We ran PBE+D3(BJ) on a two-dimensional structure of 4H-lead iodide in P63mc (1L) and found that its cleavage energy is 0.20 J/m².

When orthorhombic lanthanum scandate in Pnma is calculated with MACE-MPA-0+D3(BJ) (machine-learned potential), the formation energy is -3.79 eV per atom.

We ran PBEsol on neutral V_Si (site 2 of 5) in Si5C3 in Pm (32-atom supercell) and found that its largest shift of a host atom is 0.494 Å.

When a substitutional vanadium impurity at the W site in WHfO4 in Cmmm (sublattice concentration 1/4) is calculated with PET-MAD-S 1.6 (machine-learned potential), the substitution energy is -2.62 eV.